Computed values

Nb15MoO41 (C2) was studied in r2SCAN, where its Nb 4d orbital occupancy per atom equals 2.5, its DOS-weighted average of E − EF over occupied Nb 4d states equals -3.71 eV, its Mo 4d orbital occupancy per atom equals 3.4, its DOS-weighted average of E − EF over occupied Mo 4d states equals -4.17 eV, its O 2p orbital occupancy per atom equals 4.8 and its DOS-weighted average of E − EF over occupied O 2p states equals -2.41 eV.